DFT results

Q: What does scalar-relativistic Hartree-Fock give for the Si + Cu system (two neutral atoms in free space) (lowest-energy electronic solution found, vs. two non-interacting atoms) (remark: not checked against measurements)?
A: The interaction energy at a separation of 0.5 Å is 790.7 eV, the interaction energy at a separation of 0.6 Å is 459.6 eV, the interaction energy at a separation of 0.7 Å is 270.8 eV, the interaction energy at a separation of 0.8 Å is 155.0 eV, the interaction energy at a separation of 0.9 Å is 90.87 eV and the interaction energy at a separation of 1 Å is 55.15 eV.

Q: What does scalar-relativistic Hartree-Fock give for the S + Hf system (two neutral atoms in free space) (lowest-energy electronic solution found, vs. two non-interacting atoms) (remark: not checked against measurements)?
A: The interaction energy at a separation of 0.6 Å is 868.4 eV, the interaction energy at a separation of 0.7 Å is 512.4 eV and the interaction energy at a separation of 0.8 Å is 319.2 eV.

Task: estimate the scalar-relativistic ωB97M-V result for the Te + La system (two neutral atoms in free space) (lowest-energy electronic solution found, vs. two non-interacting atoms) (remark: not checked against measurements).
Answer: interaction energy at a separation of 2.4 Å -3.123 eV

Q: What does scalar-relativistic r2SCAN give for the Ne + Ca system (two neutral atoms in free space) (lowest-energy electronic solution found, vs. two non-interacting atoms) (remark: not checked against measurements)?
A: The interaction energy at a separation of 2.6 Å is 0.209 eV, the interaction energy at a separation of 2.8 Å is 0.154 eV, the interaction energy at a separation of 3 Å is 0.113 eV, the interaction energy at a separation of 3.25 Å is 0.073 eV and the interaction energy at a separation of 3.5 Å is 0.043 eV.

Q: What does scalar-relativistic CCSD(T) give for an isolated pair of neutral Be and Co atoms (lowest electronic state found, relative to the separate atoms) (remark: not checked against measurements)?
A: The interaction energy at a separation of 0.35 Å is 623.4 eV, the interaction energy at a separation of 0.4 Å is 441.5 eV, the interaction energy at a separation of 0.45 Å is 323.0 eV, the interaction energy at a separation of 0.5 Å is 240.7 eV, the interaction energy at a separation of 0.6 Å is 135.1 eV and the interaction energy at a separation of 0.7 Å is 75.73 eV.

Q: What does scalar-relativistic LDA give for an isolated pair of neutral As and Cd atoms (lowest electronic state found, relative to the separate atoms) (remark: not checked against measurements)?
A: The interaction energy at a separation of 2.2 Å is -0.260 eV, the interaction energy at a separation of 2.4 Å is -0.492 eV and the interaction energy at a separation of 2.6 Å is -0.641 eV.

Q: What does scalar-relativistic CCSD(T) give for the Be + Rh system (two neutral atoms in free space) (lowest-energy electronic solution found, vs. two non-interacting atoms) (remark: not checked against measurements)?
A: The interaction energy at a separation of 0.4 Å is 730.6 eV, the interaction energy at a separation of 0.45 Å is 524.5 eV, the interaction energy at a separation of 0.5 Å is 385.9 eV, the interaction energy at a separation of 0.6 Å is 221.1 eV, the interaction energy at a separation of 0.7 Å is 131.2 eV and the interaction energy at a separation of 0.8 Å is 78.01 eV.

Q: What does scalar-relativistic r2SCAN give for the O + Mo system (two neutral atoms in free space) (lowest-energy electronic solution found, vs. two non-interacting atoms) (remark: not checked against measurements)?
A: The interaction energy at a separation of 0.45 Å is 922.9 eV, the interaction energy at a separation of 0.5 Å is 686.0 eV, the interaction energy at a separation of 0.6 Å is 386.2 eV, the interaction energy at a separation of 0.7 Å is 213.7 eV, the interaction energy at a separation of 0.8 Å is 117.4 eV and the interaction energy at a separation of 0.9 Å is 64.27 eV.

Q: What does scalar-relativistic PBE0 give for the K + W system (two neutral atoms in free space) (lowest-energy electronic solution found, vs. two non-interacting atoms) (remark: not checked against measurements; lacks spin-orbit coupling, which matters here)?
A: The interaction energy at a separation of 1 Å is 144.4 eV, the interaction energy at a separation of 1.1 Å is 93.90 eV, the interaction energy at a separation of 1.2 Å is 62.07 eV, the interaction energy at a separation of 1.3 Å is 41.57 eV, the interaction energy at a separation of 1.4 Å is 28.09 eV and the interaction energy at a separation of 1.5 Å is 18.92 eV.

Q: What does scalar-relativistic LDA give for the Ca + Cu system (two neutral atoms in free space) (lowest-energy electronic solution found, vs. two non-interacting atoms) (remark: not checked against measurements)?
A: The interaction energy at a separation of 0.5 Å is 1074.2 eV, the interaction energy at a separation of 0.6 Å is 558.5 eV, the interaction energy at a separation of 0.7 Å is 307.9 eV, the interaction energy at a separation of 0.8 Å is 181.5 eV, the interaction energy at a separation of 0.9 Å is 112.1 eV and the interaction energy at a separation of 1 Å is 70.44 eV.

Q: What does scalar-relativistic LDA give for the P + As system (two neutral atoms in free space) (lowest-energy electronic solution found, vs. two non-interacting atoms) (remark: not checked against measurements)?
A: The interaction energy at a separation of 1.8 Å is -4.954 eV and the interaction energy at a separation of 2 Å is -5.700 eV.

Task: estimate the scalar-relativistic r2SCAN result for the La + Bi system (two neutral atoms in free space) (lowest-energy electronic solution found, vs. two non-interacting atoms) (remark: not checked against measurements).
Answer: interaction energy at a separation of 0.4 Å 9725.1 eV, interaction energy at a separation of 0.45 Å 6858.4 eV, interaction energy at a separation of 0.5 Å 4984.7 eV, interaction energy at a separation of 0.6 Å 2739.4 eV, interaction energy at a separation of 0.7 Å 1590.4 eV and interaction energy at a separation of 0.8 Å 976.9 eV

Q: What does scalar-relativistic r2SCAN give for the Zn + Br system (two neutral atoms in free space) (lowest-energy electronic solution found, vs. two non-interacting atoms) (remark: not checked against measurements)?
A: The interaction energy at a separation of 1.2 Å is 43.16 eV, the interaction energy at a separation of 1.3 Å is 27.18 eV, the interaction energy at a separation of 1.4 Å is 16.71 eV, the interaction energy at a separation of 1.5 Å is 9.807 eV, the interaction energy at a separation of 1.6 Å is 5.261 eV and the interaction energy at a separation of 1.8 Å is 0.402 eV.

Q: What does scalar-relativistic ωB97M-V give for the Zr–Zr pair (neutral atoms, isolated) (lowest-energy electronic solution found, vs. two non-interacting atoms) (remark: not checked against measurements)?
A: The interaction energy at a separation of 0.8 Å is 492.2 eV, the interaction energy at a separation of 0.9 Å is 310.3 eV, the interaction energy at a separation of 1 Å is 197.0 eV, the interaction energy at a separation of 1.1 Å is 124.5 eV, the interaction energy at a separation of 1.2 Å is 78.91 eV and the interaction energy at a separation of 1.3 Å is 49.17 eV.

Q: What does scalar-relativistic LDA give for the Na + W system (two neutral atoms in free space) (lowest-energy electronic solution found, vs. two non-interacting atoms) (remark: not checked against measurements; lacks spin-orbit coupling, which matters here)?
A: The interaction energy at a separation of 2.6 Å is -1.414 eV.

Task: estimate the scalar-relativistic MP2 result for the Se + Tl system (two neutral atoms in free space) (lowest-energy electronic solution found, vs. two non-interacting atoms) (remark: not checked against measurements).
Answer: interaction energy at a separation of 0.5 Å 3286.0 eV, interaction energy at a separation of 0.6 Å 1752.0 eV, interaction energy at a separation of 0.7 Å 1013.8 eV, interaction energy at a separation of 0.8 Å 614.5 eV, interaction energy at a separation of 0.9 Å 377.7 eV and interaction energy at a separation of 1 Å 234.1 eV